hexagonal NdO3H3 was studied in G0W0@r2SCAN (remark: 4f levels left out), where its direct QP gap minus fundamental QP gap (G_0W_0 from r2SCAN) equals 0.00 eV.
Al3Si10P3 (142) (Pmm2) was studied in r2SCAN+rVV10 (remark: may be polar), where its surface energy σ equals 1.5 J/m².
AlCsSeS (Cc) was studied in HSE06 hybrid DFT, where its calculated band gap equals 4.1 eV.
Within HSE06 hybrid DFT, ordered Mg0.75Cd0.25Se (P-43m) is found to have a calculated band gap of 3.0 eV.
Within r2SCAN meta-GGA, CmMnCo2Sn2 (P-3m1) is found to have a ρ_calc of 9.60 g/cm³, a formation energy with respect to competing phases of 82 meV atom⁻¹, a cohesive energy (E_coh) of 4.09 eV/atom and a Fermi-level density of states of 0.59 per eV per atom.
Within r2SCAN+rVV10, NaLiIn2Se2S2 (P-3m1) is found to have a heat of formation of -1.0 eV/atom.
Ti5Si2C3 (R-3m) was studied in DFT (PBEsol), where its ρ_calc equals 4.55 g/cm³, its formation energy with respect to competing phases equals 5 meV atom⁻¹ and its Fermi-level density of states equals 0.29 per eV per atom.
Within r2SCAN meta-GGA, FeV2B2 (P4/mbm) is found to have a net spin moment of 0.0 Bohr magnetons per atom.